Calculations on electrons as charge carriers in LiLaP4O12 (lithium lanthanum tetraphosphate) (#15) with r2SCAN + spin-orbit coupling (remark: The electrons are so heavy that they may hop rather than move in bands, which the calculation assumes) yield a thermoelectric power (TEP) at 300 K with doping of 1e+18 per cubic centimetre of -855 uV/K, a thermoelectric power (TEP) at 300 K with doping of 1e+19 per cubic centimetre of -657 uV/K, a thermoelectric power (TEP) at 300 K with doping of 1e+20 per cubic centimetre of -458 uV/K and a thermoelectric power (TEP) at 300 K with doping of 1e+21 per cubic centimetre of -257 uV/K.